DFT results

## gaseous C2H3, name: vinyl radical
ωB97M-V//ωB97X-D3(BJ) results
C 2p contribution to the orbital from which the electron is removed in vertical ionisation: 77 %
H 1s contribution to the orbital from which the electron is removed in vertical ionisation: 15 %
C 2s contribution to the orbital from which the electron is removed in vertical ionisation: 6 %
RMS radius of the vertically ionized orbital: 1.3 angstrom

## monoclinic HfO2, C_O-Si_Hf, charge +3, spin 1/2, on the O site with 3 Hf at a mean 2.08 Å, about C1 symmetry, nucleus: Hf with 7 O at 2.02 to 2.32 Å, 3.35 Å from the atom with the most spin
r2SCAN on HSE06 geometries results
remark: the isotropic part lacks core polarization
A_iso(¹⁷⁷Hf): 9.52 MHz
¹⁷⁷Hf anisotropic hyperfine parameter b (A∥ = a + 2b): 0.77 MHz

## reaction Pt(PF3)4(g) + SiH3N(CH3)2(g) → PtSi(s) + HN(CH3)2(g) + 4 PF3(g) + H2(g)
CCSD(T) with measured sublimation enthalpies and rev-vdW-DF2's formation energy of the solid results
reaction enthalpy at 298 K: 0.45 eV

## CHNC adsorbate on the Co/Si-terminated CoSi(100) facet
optB88-vdW//rev-vdW-DF2 results
remark: the same calculation in rev-vdW-DF2 missed its lab check
formation energy taking CH4(g), NH3(g) and H2(g) as reference states: 3.58 eV

## amorphous Al2O3 with 7.2 OH per nm², reaction O-H* + SiMe2(NMe2)2 → O-SiMe2(NMe2)* + HNMe2 (SiMe2(NMe2)2 = bis(dimethylamino)dimethylsilane), 1.11 nm² cell
r2SCAN+rVV10 results
remark: this method missed its lab check on barriers; a higher saddle may lie on the way; one patch of a glass that a learned potential made; the slab has a lower form
reaction barrier from the adsorbed state: 0.86 eV
transition-state energy referenced to the reactants at infinite separation: -0.55 eV

## Si (space group Fd-3m, No. 227), PKA on the Si sublattice, PKA coordinated by 4 Si, 144-atom supercell, 0 K, recoil direction [-0.49 -1 -0.87], 56° from the direction to a bonded neighbor, impact parameter 1.4 Å with the Si atom 3.6 Å ahead, single trajectory, PKA energy 18.8 eV
PBEsol on r2SCAN geometries results
remark: not checked against measurements
excess potential energy ΔE_pot over the pristine lattice at the trajectory's highest-energy snapshot: 12.44 eV

## Cu(111) (clean surface), Cl atom (bonded to Hf) of intact adsorbed HfCp2Cl2, coverage 1.14 × 10¹⁴ cm⁻²
PBEsol ΔSCF on r2SCAN+rVV10 geometries results
remark: not checked against measurements; the hole is probably overscreened in this small cell; a charge-transfer final state, so the main line may lie higher
core-level Cl 2p3/2 binding-energy shift (relative to Cl bonded to Hf in gaseous HfCp2Cl2, after adding the adsorbate-free surface's work function): -0.34 eV

## dissociation step *Ti(NH2)I4 → *TiI4 + *NH2 on the (100) facet of TiN terminated by both N and Ti
harmonic transition-state theory on rev-vdW-DF2 results
remark: this method missed its lab check on barriers; an adsorbed state has a lower form, perhaps behind a barrier; a lower minimum than the products' lies just after the saddle
base-10 logarithm of the per-site reverse rate constant in s⁻¹ at 300 °C and unit coverages: 13.1